Simulation summary

Compound & Space group & System & Theory & Result \\
\hline
hafnium niobium carbide HfNb2C2 & R-3m & - & r2SCAN meta-GGA & formation energy -0.78 eV per atom \\
cubic NaMgH3 & - & - & r2SCAN meta-GGA & mass that the first step gives off as H2 4.01 % \\
calcium vanadium oxide Ca2V3O8 & C2/m & - & spin-polarised G₀W₀@HSE06 & margin from the conduction edge up to the lowest empty d level by G0W0 from HSE06 0.00 eV \\
Tm2Ni3In5 intermetallic & Cmc2_1 & (100) slab, no spin & r2SCAN meta-GGA & work function 4.18 eV \\
Cu2MnAl Heusler alloy & Fm-3m & (331) surface & r2SCAN meta-GGA & surface energy 1.73 J/m² \\
Ba3Ti3O6(BO3)2 & P31m & no spin & r2SCAN meta-GGA & shear modulus 48.3 GPa; Young's modulus 128 GPa \\
manganese selenide Mn2Se3 & R-3 & double counting: fixed, bands: pbesol, kelvin: 600 & PBEsol+DMFT at 600 K with a fixed double counting & magnetic ions' share of the states at the poorer edge of the gap by DMFT, taken as 0 if there is no gap or a wide band sets it 0.00 % \\
Fe3Cd2 intermetallic & R-3m & u: 6.5, double counting: fixed, bands: pbesol, kelvin: 600 & PBEsol+DMFT at 600 K with U = 6.5 eV and a fixed double counting, paramagnetic & paramagnet's gap by DMFT 0.0 eV; paramagnet's largest lasting local moment along one axis by DMFT 1.94 μB; largest instantaneous local moment along one axis by DMFT 2.41 μB \\
tetrarooseveltite (BiAsO4) & - & - & HSE06 hybrid DFT & computed band gap 4.38 eV \\
iron aluminum silicide FeAlSi & I4mm & - & r2SCAN meta-GGA & bulk modulus 164 GPa \\
titanium tantalum nitride TiTaN & P3m1 & (01-12) slab & r2SCAN meta-GGA & surface energy 2.85 J/m² \\
half-Heusler ScPdBi & F-43m & - & r2SCAN meta-GGA & density 8.84 g/cm³; energy above competing phases -143 meV/atom; cohesive energy 4.38 eV/atom \\